Simulation summary

The (100) surface plane of Ge1 Ni1 Pt5 Si2 (#119) (3.9 Å thick film) was studied in vdW-DF2, where its average DOS within approximately ±0.2 eV of the Fermi level equals 0.446 states/eV per atom.
Within vdW-DF-cx, the (0001) surface plane of Ge2 Ni3 (#166) (6.1 Å thick film) is found to have an average DOS within approximately ±0.2 eV of the Fermi level of 0.677 states/eV per atom.
A nanosheet of CdI2-type hafnium(IV) telluride (2 ML) was studied in DFT (r2SCAN), where its average DOS within approximately ±0.2 eV of the Fermi level equals 0.168 states/eV per atom.
The (101) surface plane of N4 V1 Zr4 (#87) (7.6 Å thick film) was studied in MS-PBEl, where its average DOS within approximately ±0.2 eV of the Fermi level equals 0.692 states/eV per atom.
Within hybrid DFT (HSE06), the (11-20) surface of Hf4SbAs2P (P-6m2) (5.6 Å film) is found to have an average DOS within approximately ±0.2 eV of the Fermi level of 0.272 states/eV per atom.
Within mBEEF, the (110) surface plane of Hf1 Ni1 Pd1 (#107) (6.9 Å thick film) is found to have an average DOS within approximately ±0.2 eV of the Fermi level of 0.635 states/eV per atom.
Within rVV10, LiSnS2 (R-3m) is found to have an average DOS within approximately ±0.2 eV of the Fermi level of 0.363 states/eV per atom and a Fermi velocity averaged over the Fermi surface of 4.943 10⁵ m/s.
Within HISS, the (100) surface plane of Mo2 Ni1 Ru1 (#139) (7.6 Å thick film) is found to have an average DOS within approximately ±0.2 eV of the Fermi level of 0.583 states/eV per atom.
The (101̄0) surface plane of Hf5 In1 (#189) (18.8 Å thick film) was studied in BEEF-vdW, where its average DOS within approximately ±0.2 eV of the Fermi level equals 0.982 states/eV per atom.
The (001) surface plane of Ag2 Au6 In1 (#12) (8.2 Å thick film) was studied in HISS, where its average DOS within approximately ±0.2 eV of the Fermi level equals 0.268 states/eV per atom.
Within vdW-DF, the (001) surface plane of ordered Ta₀.₅Nb₀.₅C (#141) (4.4 Å thick film) is found to have an average DOS within approximately ±0.2 eV of the Fermi level of 0.355 states/eV per atom.
Within BEEF-vdW, the (101̄1) surface plane of Fe4 Ni1 (#166) (6.3 Å thick film) is found to have an average DOS within approximately ±0.2 eV of the Fermi level of 1.072 states/eV per atom, a spin polarisation in the vicinity of the Fermi level of -72.61 % and a largest atomic spin magnetic moment of 2.860 μB.
Within rVV10, NpPd2Si2 (I4/mmm) (remark: not the ground state) is found to have an average DOS within approximately ±0.2 eV of the Fermi level of 1.126 states/eV per atom, a spin polarisation in the vicinity of the Fermi level of 36.83 % and a largest atomic spin magnetic moment of 3.415 μB.
Fe2 Ni2 Pd1 Pt2 (#12) was studied in PBEsol+SOC, where its average DOS within approximately ±0.2 eV of the Fermi level equals 0.930 states/eV per atom, its largest atomic spin magnetic moment equals 2.889 μB and its maximum on-site orbital magnetic moment (absolute value) equals 0.078 μB.
The (110) surface plane of Ru5 Si1 Ti4 (#123) (8.6 Å thick film) was studied in DFT (r2SCAN) (remark: doubtful), where its average DOS within approximately ±0.2 eV of the Fermi level equals 0.546 states/eV per atom.
The (010) surface plane of La6 Pt1 Se5 (#12) (12.8 Å thick film) was studied in r2SCAN+SOC, where its average DOS within approximately ±0.2 eV of the Fermi level equals 0.627 states/eV per atom.
Within r2SCAN+SOC, the (001) surface of Rh6Zn5B (Immm) (6.1 Å film) is found to have an average DOS within approximately ±0.2 eV of the Fermi level of 0.822 states/eV per atom.
The (010) surface plane of Ag1 Pt5 Zn6 (#65) (12.0 Å thick film) was studied in vdW-DF2, where its average DOS within approximately ±0.2 eV of the Fermi level equals 0.351 states/eV per atom.
As2 C1 V2 (#166) was studied in mBEEF, where its average DOS within approximately ±0.2 eV of the Fermi level equals 0.647 states/eV per atom.
Within rev-vdW-DF2, the (001) surface of Ti2WCu4Al (P21/m) (11.3 Å film) is found to have an average DOS within approximately ±0.2 eV of the Fermi level of 0.840 states/eV per atom.
The (101) surface of Ca4AlSn3 (I4/mcm) (13.3 Å film) was studied in DFT (r2SCAN), where its average DOS within approximately ±0.2 eV of the Fermi level equals 0.271 states/eV per atom.
Within rev-vdW-DF2, the (010) surface plane of As1 Au1 Te1 (#2) (10.7 Å thick film) is found to have an average DOS within approximately ±0.2 eV of the Fermi level of 0.328 states/eV per atom.
Within HISS, the (100) surface plane of Pt5 W1 (#65) (5.8 Å thick film) is found to have an average DOS within approximately ±0.2 eV of the Fermi level of 0.535 states/eV per atom.
The (11-20) surface of Y4SnC2Bi (P-6m2) (3.6 Å film) was studied in DFT-PBEsol (remark: doubtful), where its average DOS within approximately ±0.2 eV of the Fermi level equals 0.118 states/eV per atom.